formula & case & theory & remark & Arrhenius E$_a$ of the reaction from the adsorbed state at 250 °C [eV] & decadic logarithm of the rate coefficient in s⁻¹ for reaction out of the adsorbed state at 250 °C & log10(k_−1/s⁻¹) for the reverse step at 250 °C & log10 of the reactive uptake coefficient at 250 °C \\
\hline
amorphous SiO$_2$ film surface with an areal OH density of 4.1/nm² & reaction O-H* + Ti(NMe2)4 → O-Ti(NMe2)3* + HNMe2 (Ti(NMe2)4 = tetrakis(dimethylamido)titanium) at a full inhibitor layer of bis(dimethylamino)dimethylsilane (bound by SiMe2(NMe2)2 + H* → SiC4H12N* + C2H7N; 2.1 per nm²), 1.45 nm² supercell, gas pressure 10 Pa & transition-state theory on rev-vdW-DF2//r²SCAN+rVV10 & not checked against measurements; an unconfirmed saddle; one patch of a glass that a learned potential made; the slab has a lower form; with estimated vibrations & 0.64 & 5.1 & 11.8 & -8.7 \\